Computed values

Calculations on the band of the skeletal bend at N bonded to two C and Si (mixed with the skeletal bend at Si bonded to two C, N and O; one mode per cell) at the reacting site after the step O-H* + SiMe3(NEt2) → O-SiMe2(NEt2)* + CH4 on amorphous SiO$_{2}$ slab bearing 4.1 OH per square nanometer of surface (slab model with a cell area of 1.5 nm²) with r2SCAN+rVV10 (remark: such values missed their lab check in r2SCAN+rVV10; one small patch, and a learned potential made the glass; the product may have lower forms) yield a vibrational frequency in the harmonic approximation of 530 1/cm and a harmonic frequency with H replaced by D of 477 1/cm. With DFT (PBEsol), we obtain for the band of the symmetric W-F stretch of F bonded to W (one mode per cell) at the reacting site after the step WF6 → WF5* + F* on Ru(0001), with a quarter layer of O in hcp hollows (2×2) (1.0 nm² cell) (remark: such values missed their lab check in r2SCAN+rVV10; the product may have lower forms) a vibrational frequency in the harmonic approximation of 716 1/cm.